Simulation summary

TcMn6Os [P-6m2, hexagonal], double counting: fixed, kelvin: 600 | PBEsol+DMFT at 600 K with a fixed double counting, paramagnetic | paramagnet's gap by DMFT 0.0 eV | mass enhancement by DMFT 1.50 | electronic heat capacity coefficient γ by DMFT, per formula unit 34.0 mJ/(mol K²) | paramagnet's largest lasting local moment along one axis by DMFT 0.50 μB | largest instantaneous local moment along one axis by DMFT 2.08 μB
La3Mn2N6 [I4/mmm] | DFT-r2SCAN | volume 13.7 Å³/atom
Ir3B [R-3c], (10-17) surface | DFT-r2SCAN | surface energy 2.01 J/m2
Ba3Y2P4 [C2/c, monoclinic] | DFT-r2SCAN | density 3.93 g/cm³ | energy above competing phases 119 meV/atom | cohesive energy 4.50 eV/atom
W2Te3 [P-1, triclinic] | r²SCAN+rVV10 | formation energy -0.05 eV/atom
Cu2NiWS5 [Ibam, orthorhombic] | r²SCAN+rVV10 | formation energy -0.43 eV/atom
Fe2CoNi3B3 [Fmmm, orthorhombic] | DFT-r2SCAN | density 7.99 g/cm³ | energy above competing phases 36 meV/atom | cohesive energy 5.41 eV/atom | states at Fermi level 0.53 per eV per atom
Ag4PtSe3 [C2/c, monoclinic] | r²SCAN+rVV10 | density 9.16 g/cm³ | energy above competing phases 43 meV/atom | cohesive energy 3.53 eV/atom